Relaxed structures from a DFT study of the gas-phase protolysis SiH(N(CH3)2)3 + CH3SH → Si(N(CH3)2)3(SCH3) + H2

They can include metastable forms and fragments. Learned potentials proposed many of the starting structures.

A free molecule (7 C, 21 H, 3 N, 1 S and 1 Si atoms, singlet), relaxed in ωB97X-D3(BJ):
33
pbc="F F F"
C -2.72 -1.189 1.072
H -3.441 -1.964 1.365
H -2.301 -0.732 1.979
H -3.244 -0.424 0.485
S -1.424 -1.994 0.096
Si -0.05 -0.359 -0.062
N -0.711 1.053 -0.785
C -1.662 1.919 -0.117
H -1.673 1.719 0.963
H -1.401 2.984 -0.264
H -2.691 1.777 -0.501
C -0.717 1.211 -2.227
H -1.698 0.952 -2.671
H -0.49 2.257 -2.507
H 0.045 0.566 -2.685
N 1.221 -0.999 -1.014
C 1.081 -1.988 -2.063
H 1.192 -1.541 -3.071
H 0.095 -2.468 -2.017
H 1.85 -2.777 -1.965
C 2.495 -0.306 -1.038
H 3.335 -1.021 -0.965
H 2.635 0.281 -1.968
H 2.572 0.387 -0.188
N 0.424 0.115 1.517
C 0.952 1.429 1.829
H 0.809 2.115 0.984
H 2.037 1.387 2.054
H 0.451 1.862 2.716
C 0.702 -0.865 2.55
H 0.265 -1.836 2.282
H 1.79 -1.006 2.7
H 0.271 -0.547 3.518
